[rev-vdW-DF2//r²SCAN+rVV10] surface-fluorinated α-Al2O3(0001), 15.3 F nm⁻², ligand transfer F* + AlCl2(CH3) → Cl* + AlFCl(CH3), which hands Cl to a top Al atom (originally bonded to 3 O and 3 F), 1.37 nm² surface cell (remark: r2SCAN+rVV10 missed its lab check on barriers; a surface atom is also pulled from its site): activation barrier (from the adsorbed state) = 1.43 eV, transition-state energy (relative to the separated reactants) = 1.10 eV, reverse barrier (from the adsorbed products) = 0.41 eV
[ωB97M-V/C-PCM//B3LYP-D4] water-induced Si-C bond scission in the SiF3-CH2Si(OH)3 cluster model of SiC or SiCO in aqueous solution, extra explicit H2O: 3, medium: pure water, mechanism: associative (remark: this method missed its lab check): Gibbs energy barrier at 25 °C (largest rise from the reactants or any minimum reached first) = 164.4 kJ/mol, log10 of the Eyring rate per bond in s⁻¹ (25 °C, in pure water) = -16.0
[HSE06 on r²SCAN geometries] amorphous In-Ga-Zn oxide (In:Ga:Zn = 1:3:2), Ga atom (neighbours O at 1.80, 1.85, 1.85 and 1.91 Å; nearest metal Zn at 2.85 Å; 2.08 Å from the defect) at an O vacancy (charge +2; the missing O was bonded to 3 Ga and 1 Zn; nearest metals Ga at 2.1 Å, Ga at 2.3 Å, Ga at 2.3 Å, Zn at 2.4 Å and Ga at 3.0 Å) (remark: such values missed their lab check; a learned potential made the glass; the sign means little, as η is near 1): quadrupole coupling C_Q of ⁷¹Ga = -22.7 MHz, field-gradient asymmetry η = 0.94
[r2SCAN] zinc-blende GaAs (F-43m), Cu on Ga's site next to Sn on Ga's site, charge -1 (remark: such values missed their lab check, which had only other elements; one k-point can split like atoms by about 0.3 eV): initial-state Ga 2p binding-energy shift from the perfect crystal (mean over 2 atoms 3.5 Å from the defect's centre) = -0.29 eV, initial-state Ga 2p binding-energy shift from the perfect crystal (mean over 4 atoms 5.2 Å from the defect's centre) = -0.39 eV, initial-state Ga 2p binding-energy shift from the perfect crystal (one atom 5.9 Å from the defect's centre) = -0.40 eV
[optB88-vdW//rev-vdW-DF2] NH2NH adsorbed on Mo(321) precovered with 9.0 CO per nm², 1.11 nm² cell (remark: the same calculation in rev-vdW-DF2 missed its lab check on clean surfaces; the layer rearranges into a higher form than its reference, and a lower one may exist; the layer has a lower arrangement that the search missed; the search may have missed a lower arrangement of the layer): formation energy (against NH3(g) and H2(g)) = -0.29 eV, change in adsorption energy from the clean surface (positive if weaker) = 0.07 eV
[r2SCAN] hexagonal titanium (P63/mmc), interstitial Be atom: magnetic moment of Be = 0 μB, relaxation volume = 11.1 Å³, shortest Be-Ti distance = 2.22 Å
[r²SCAN+rVV10] beta-Si3N4 (0001) (clean surface), Si atom (in C2H7Si; bonded to H and 2 C, and to N of the surface) of reacted SiHMe3 (split into C2H7Si (on N and Si) and CH3 (on Si)), θ = 0.67 nm⁻² (remark: the surface is metastable, as it has a lower form; other products may be lower): bond length Si-H = 1.60 Å, shortest bond length Si-C = 1.84 Å, longest bond length Si-C = 1.85 Å, bond length Si-N (to the surface) = 1.72 Å, height above the adsorbate-free surface's top heavy atom = 1.3 Å
[LAK on r²SCAN geometries] amorphous oxide with a metal composition of In:Ga:Zn = 1:1:4, O atom (bonded to 4 Zn; 2.80 Å from the defect) at an O vacancy holding one H (charge +1; as H on metal; the missing O was bonded to 1 In, 1 Ga and 2 Zn; nearest metals Ga at 1.8 Å, Zn at 2.0 Å, In at 2.5 Å, Zn at 2.6 Å and Ga at 3.2 Å) (remark: such values missed their lab check; a learned potential made the glass): quadrupole coupling C_Q of ¹⁷O = 2.86 MHz
[r2SCAN] cubic boron nitride (F-43m), nickel on the boron site at the undissociated screw dislocation, b = 1/2⟨110⟩, line direction ⟨110⟩, lowest-energy core structure found, one defect per 10.2 Å of line: distance from Ni to its nearest atom (in the bulk, charge -1) = 1.80 Å, Löwdin charge of Ni (in the bulk, charge -1) = 1.21 e, Hirshfeld moment of Ni (in the bulk, charge -1) = 1.40 μB
[r²SCAN+rVV10] shorted parallel-plate capacitor made of (0001)-oriented WZ Zn0.67Mg0.33O and (001)-oriented, nickel-terminated NiAl electrodes, 8 cation planes thick, ordered alloy with zigzag chains of the rarer cation, CsCl-type NiAl strained to fit the film, abrupt single-domain model, at the interface that the polarization points away from (remark: not checked against measurements): distance from the film's outermost cations to the electrode's first plane = 2.42 Å, buckling of the electrode's first plane = 0.10 Å, Bader charge of the nearer half of the electrode = 3.06 e/nm², mean Bader charge of the film's outermost O = -1.32 e, greatest height of the film's O beyond its outermost cations = 0.75 Å
[HSE06-D3(BJ)//r²SCAN+rVV10] Si(111) covered by 1 ML F (one per top Si atom), etch step (*Si)3Si• + PF5(g) → (*Si)3SiF + PF4(g) (the dangling bond taking F from PF5), 1.15 nm² surface cell (remark: this method missed its lab check on barriers; semilocal DFT tends to lower or remove radicals' barriers): activation barrier (from the adsorbed state) = 1.06 eV, reverse barrier (from the adsorbed products) = 1.05 eV, overall barrier (largest rise from any state to a later one, desorption included) = 1.06 eV
[RPBE//rev-vdW-DF2] SiHCl2 adsorbed on Br-precovered (6.5 nm⁻²) Si-terminated NbSi2(10-12), surface cell area 1.53 nm² (remark: the same calculation in rev-vdW-DF2 missed its lab check on clean surfaces; the surface itself rearranges): formation energy (against HCl(g), SiH4(g) and H2(g)) = 0.02 eV, change in adsorption energy from the clean surface (positive if weaker) = 1.58 eV
[HSE06] O vacancy near the Al2O3/In-terminated InP(001) interface, 4.6 Å into the amorphous Al2O3 from interface 1, the upper cation-terminated (001) face of InP against Al2O3, at a site bonded to 3 Al (remark: one site in one model; a charge may be bound only by the small cell): net spin moment (charge state +2) = 0.00 μB, shortest distance across the vacancy, Al-Al (charge state +2) = 3.39 Å
[r2SCAN] AlP (F-43m) with C on 3.12% of the Al sites (7.6×10²⁰ cm⁻³), periodic array of neutral dopants, at the undoped r2SCAN lattice, no spin-orbit coupling (remark: not checked against measurements): share of the conduction band edge on C = 2.9 %, spin splitting of the conduction band edge (minority minus majority) = 0.024 eV
[HSE06] monoclinic gallium oxide, defect pair of N substituting for O and the Ga self-interstitial, charge +1, spin 1/2, on the O site with 3 Ga at a mean 1.87 Å, about Cs symmetry, nucleus: O with 4 Ga at 1.95 to 2.06 Å, 1.95 Å from the atom with the most spin, mean of 2 alike (remark: this charge is never the stable one): net p spin on the atom (in its PAW sphere) = 0.054 electrons
[PBEsol ΔSCF on r²SCAN geometries] W(001)/orthorhombic Hf0.5Zr0.5O2/W(001) stack with 6.0 extra O atoms per nm², W atom (bonded to 2 O at 2.08 to 2.11 Å and 8 W at 2.74 to 3.40 Å; 2.4 Å from the defect's centre; in the electrode's outer plane that the polarization points towards) at an O vacancy (2.1 Å into the orthorhombic Hf0.5Zr0.5O2 from the electrode's outer plane that the polarization points towards) in a stack (remark: atoms' shifts narrowly missed their lab check; one small model of the interface; the stack has a lower, rebuilt form): core-level W 4f binding-energy shift (relative to the same atom without the defect) = -0.18 eV, initial-state part of the W 4f shift (relative to the same atom without the defect) = -0.17 eV, final-state (screening) part of the W 4f shift (relative to the same atom without the defect) = -0.01 eV
[HSE06 on r²SCAN geometries] amorphous Ga-Zn oxide (Ga:Zn = 1:2), Ga atom (bonded to 4 O; to 5 O without the defect; 3.43 Å from the defect) at an O vacancy holding one H (charge -1; as H on metal; the missing O was bonded to 1 Ga and 2 Zn; nearest metals Zn at 1.3 Å, Zn at 2.0 Å, Ga at 2.7 Å, Ga at 3.2 Å and Ga at 3.4 Å) (remark: such values missed their lab check; a learned potential made the glass; metals trap two of the electrons, and in HSE06 such forms are almost never as stable as charge +1; the sign means little, as η is near 1): quadrupole coupling C_Q of ⁷¹Ga = 29.9 MHz
[ωB97M-V/C-PCM//B3LYP-D4] the aqueous cleavage of the Si-O bond of Si(OSiH3)F2-OSiH3 (a cluster model of SiO2) by HF2⁻, 1 further explicit water, etchant at 1 mol/L, a second alternative to the lowest path found, associative path (remark: this method missed its lab check; with so few waters the barrier may be far off): Gibbs energy barrier at 25 °C (largest rise from the reactants or any minimum reached first) = 46.6 kJ/mol
[RPBE//rev-vdW-DF2] the reaction Al(N(CH3)2)(acac)* → Al(N(CH3)2)* + acac* on Al-terminated Ni2Al3(10-11), acac: acetylacetonate: activation barrier from the adsorbed reactant = 1.21 eV
[HSE06 on r²SCAN geometries] amorphous Ga-Zn oxide (Ga:Zn = 1:5), O atom (neighbours Ga at 1.85 Å (which has 3 O), Ga at 1.93 Å (5 O), Zn at 2.10 Å (4 O), Zn at 2.20 Å (4 O); 2.34 Å from the defect) at an O vacancy with one H 2.4 Å away (charge 0; as H on metal; the missing O was bonded to 1 Ga and 3 Zn; the metals nearest to the vacant site are Ga at 1.7 Å, Zn at 2.1 Å, Zn at 2.1 Å, Zn at 2.5 Å and Ga at 3.2 Å) (remark: not checked against measurements; a learned potential made the glass; this form is never the stable one in HSE06): isotropic ¹⁷O hyperfine coupling = -59.8 MHz, principal ¹⁷O hyperfine value (smallest in size) = -46.5 MHz, principal ¹⁷O hyperfine value (middle in size) = -46.9 MHz, principal ¹⁷O hyperfine value (largest in size) = -86.1 MHz
[HSE06] cubic indium oxide, Rh substituting for In, at the In site with 6 O neighbors (average distance 2.18 Å), spin moment 2 μB in the +2 charge state and 1 μB in the +1 charge state (remark: the host also self-traps holes; such energies were too low in their lab check): vertical photoionization energy (hole release from charge +2) = 1.30 eV
[DD-r²SCAN] baddeleyite-type hafnium oxide, defect pair of C substituting for O and Si substituting for Hf, O site in a shell of 4 Hf, mean radius 2.20 Å, charge states +2 and +1 with net moments of 0 μB and 1 μB respectively, the +2 state being metastable (remark: it has rearranged away from the named sites; one charge is never the lowest (negative U)): mass-weighted displacement ΔQ between the charge states (+2/+1) = 2.82 amu^½ Å, largest displacement of an atom between the charge states (+2/+1) = 0.15 Å
[r2SCAN] Ge diffusion along the coincidence interface between Ru (0001) and the Ti-terminated (111) face of TiN, 16:13 surface unit cells, twist angle 13.9°, in-plane strain in TiN of 0.3% and 0.3% (remark: this method missed its lab check; an idealized interface): migration barrier of the pair of substitutional Ge and a vacancy on Ru sites (along [2-1-10]) = 2.24 eV, migration barrier of the pair of substitutional Ge and a vacancy on Ru sites (along [01-10]) = 2.24 eV
[r2SCAN] cubic titanium nitride (Fm-3m), [111] tensile deformation with full transverse and shear relaxation (remark: past the first instability in r2SCAN): distance between the Ti-N neighbours that the load stretches most (at 15% tensile strain) = 2.191 Å